When the point defect Mo_Hf in V2Hf3Ge3 [P63/mcm] (1 out of 12) is calculated with r2SCAN, the near-Fermi-level density of states (DOS, window half-width ≈ 0.4 eV) is 0.576 states/eV per atom.